We ran DFT-PBEsol on CaCu2O3 (Pmmn) and found that its mean density of states in a window of roughly ±0.4 eV centred on E_F is 0.282 states/eV per atom.

When HfPdAgAl (P-43m) is calculated with optB86b-vdW, the mean density of states in a window of roughly ±0.4 eV centred on E_F is 0.419 states/eV per atom.

We ran HSEsol on ordered Ba0.25Sr0.5Ca0.25MgCoSn2 (I4/mmm) and found that its mean density of states in a window of roughly ±0.4 eV centred on E_F is 0.405 states/eV per atom.

When Lu4CSeS (Imma) is calculated with DFT-PBEsol, the mean density of states in a window of roughly ±0.4 eV centred on E_F is 0.475 states/eV per atom.

We ran DFT-PBEsol on Sr2ZrBiO6 (P2_1/c) (uniaxially strained by +1.5% along [010]) and found that its mean density of states in a window of roughly ±0.4 eV centred on E_F is 0.209 states/eV per atom, its energy relative to the unstrained structure is 1.558 meV per atom and its longitudinal stress in uniaxial tension (+) or compression (−) is 2.484 GPa.

We ran DFT-PBEsol on LuWO4 (I4_1/a) (remark: doubtful: the average over energy may be far from the value at the Fermi level itself, and can even change the other way) and found that its mean density of states in a window of roughly ±0.4 eV centred on E_F is 0.638 states/eV per atom.

We ran DFT-r2SCAN on MnRu8Pt2Pd (Amm2) (using the MnFe8Pt2Pd cell parameters) and found that its mean density of states in a window of roughly ±0.4 eV centred on E_F is 0.992 states/eV per atom, its degree of spin polarisation around E_F is -0.92 % and its largest atomic spin magnetic moment is 3.599 μB.

When La6YSe8 (Fm-3m) is calculated with PBEsol+U+SOC, the mean density of states in a window of roughly ±0.4 eV centred on E_F is 0.496 states/eV per atom.

We ran r²SCAN+SOC on Pt5Ga3 (Pbam) (uniaxially strained by -3% along [001]) and found that its mean density of states in a window of roughly ±0.4 eV centred on E_F is 0.273 states/eV per atom.

We ran DFT-r2SCAN on Nb3Si5C8 (P3m1) and found that its mean density of states in a window of roughly ±0.4 eV centred on E_F is 0.329 states/eV per atom.

When W2MoAl7Co (Cm) is calculated with r²SCAN+rVV10, the mean density of states in a window of roughly ±0.4 eV centred on E_F is 0.517 states/eV per atom.

We ran DFT-r2SCAN on Zr6CN4O (C2) and found that its mean density of states in a window of roughly ±0.4 eV centred on E_F is 0.292 states/eV per atom.

We ran DFT-PBEsol on La3Rh4Si4 (Immm) and found that its mean density of states in a window of roughly ±0.4 eV centred on E_F is 0.577 states/eV per atom.

We ran DFT-r2SCAN on Y4IrTe3 (Cmmm) (P2/m-type ordering) (remark: doubtful: a label or description may not fit the structure that was computed) and found that its mean density of states in a window of roughly ±0.4 eV centred on E_F is 0.617 states/eV per atom and its total energy with respect to the Cmmm-ordered phase is 0.000 meV per atom.

When ordered Ta0.5Nb0.5O2 (Pmn2_1) (pressure: 10 GPa) is calculated with DFT-PBEsol, the mean density of states in a window of roughly ±0.4 eV centred on E_F is 0.407 states/eV per atom.

When RuBi2O6 (C2/m) ((100) in-plane biaxial strain of -1.6%) is calculated with DFT-PBEsol, the mean density of states in a window of roughly ±0.4 eV centred on E_F is 0.321 states/eV per atom, the energy relative to the unstrained structure is 5.761 meV per atom and the average in-plane stress (σ_xx + σ_yy)/2 (tensile > 0) is -4.215 GPa.

When Ca2Ag2CuNi7 (Pm) is calculated with MS-PBEl, the mean density of states in a window of roughly ±0.4 eV centred on E_F is 0.982 states/eV per atom.

When Nb3VS8 (P-6m2) is calculated with DFT-PBEsol, the mean density of states in a window of roughly ±0.4 eV centred on E_F is 0.661 states/eV per atom, the degree of spin polarisation around E_F is -6.13 % and the largest atomic spin magnetic moment is 0.938 μB.

When Ta2V2NbCr7Mo4 (I-42m) is calculated with DFT-r2SCAN, the mean density of states in a window of roughly ±0.4 eV centred on E_F is 0.660 states/eV per atom.

We ran vdW-DF-cx on TaSeS (R-3m) and found that its mean density of states in a window of roughly ±0.4 eV centred on E_F is 0.478 states/eV per atom.

We ran DFT-PBEsol on Sn5Hg2Se3Te4 (Imm2) and found that its mean density of states in a window of roughly ±0.4 eV centred on E_F is 0.370 states/eV per atom.

When IrCo6Ni5 (Cmmm) is calculated with DFT-PBEsol, the mean density of states in a window of roughly ±0.4 eV centred on E_F is 1.226 states/eV per atom, the degree of spin polarisation around E_F is -49.19 % and the largest atomic spin magnetic moment is 1.703 μB.

We ran vdW-DF2 on ordered Zr0.5Ti0.5N (C2) and found that its mean density of states in a window of roughly ±0.4 eV centred on E_F is 0.438 states/eV per atom.

When Ta2CrGe3C6 (P3m1) is calculated with DFT-r2SCAN, the mean density of states in a window of roughly ±0.4 eV centred on E_F is 0.262 states/eV per atom, the degree of spin polarisation around E_F is 2.74 %, the VRH shear modulus G is 93.82 GPa, the Young's modulus E in the Hill approximation is 240.0 GPa, the elastic stiffness c11 is 354.5 GPa and the elastic stiffness c12 is 105.0 GPa.